Simulation summary

- yttrium iron silicide YFe4Si2 in Pnnm, #58: r²SCAN (remark: the magnetic order is undecided) net magnetic moment μ 1.3 Bohr magnetons per atom
- 1T-PtS2 in P-3m1, #164: r²SCAN net magnetic moment μ 0.0 Bohr magnetons per atom